Simulation summary

Ir2CuNiAl4 (C222) by TPSS (remark: doubtful: it includes the strain energy of another functional's geometry) -> formation enthalpy -0.7 eV per atom
AgHS (Aem2) by mBEEF (remark: doubtful: it includes the strain energy of another functional's geometry) -> formation enthalpy -0.2 eV per atom
ScZn3 (P6_3/mmc) by DFT-HSE06 (remark: doubtful: it includes the strain energy of another functional's geometry) -> formation enthalpy -0.3 eV per atom
SnZnO2 (P6_3mc) by r²SCAN+rVV10 -> formation enthalpy -1.3 eV per atom
Na2PbI4 (Cmmm) by PET-OMat-S (machine-learned potential) -> formation enthalpy -1.1 eV per atom
Ba2MgSbO6 (Fm-3m) by WC (remark: doubtful: it includes the strain energy of another functional's geometry) -> formation enthalpy -2.3 eV per atom
InGa3Se4Te2 (Cm) by DFT-PBEsol -> formation enthalpy -0.4 eV per atom
Rb2PdF5 (P4/mmm) by r²SCAN+SOC -> formation enthalpy -2.4 eV per atom
Ru2PdAl3 (Cmmm) by DFT-PBEsol -> formation enthalpy -0.8 eV per atom
SrMgTi2O6 (Fm-3m) by DFT-r2SCAN -> formation enthalpy -3.1 eV per atom
Li2NaAuO (P4/mmm) by PBEsol+D3 -> formation enthalpy -1.0 eV per atom
MgSc2Zr (P4mm) by DFT-HSE06 (remark: doubtful: it includes the strain energy of another functional's geometry) -> formation enthalpy 0.0 eV per atom
A15 Ti3Au by WC -> formation enthalpy -0.4 eV per atom
zinc orthotitanate (Imma) by DFT-PBEsol (remark: doubtful: two programs disagree under PBEsol) -> formation enthalpy -2.2 eV per atom [observed: Zn2TiO4 (Fd-3m): formation enthalpy -393.1 kcal/mol (298 K)]
Ti2MoAl (P4/mmm) by MS1 -> formation enthalpy -0.3 eV per atom
Ba2Se5S (C2) by DFT-PBEsol -> formation enthalpy -1.0 eV per atom
Sn3Ge8Si (P3m1) by PET-MAD-S 1.6 (machine-learned potential) -> formation enthalpy 0.1 eV per atom
CsMgH3 (R-3m) by DFT (LDA) -> formation enthalpy -0.4 eV per atom
TiTaWAg (P4mm) by MACE-MPA-0 (machine-learned potential) -> formation enthalpy 0.1 eV per atom
lithium aluminum selenide (P-4m2) by DFT-r2SCAN -> formation enthalpy -1.3 eV per atom
ScNi4Pb (Cmmm) by MACE-MPA-0 (machine-learned potential) -> formation enthalpy -0.1 eV per atom
Cs3RbCa4As2Sb2 (I4mm) by r²SCAN+SOC -> formation enthalpy -1.0 eV per atom
Li2LaRhO4 (P2/m) by WC (remark: doubtful: it includes the strain energy of another functional's geometry) -> formation enthalpy -1.9 eV per atom
VHfTaO6 (P4_2nm) by DFT-HSE06 (remark: doubtful: it includes the strain energy of another functional's geometry) -> formation enthalpy -3.1 eV per atom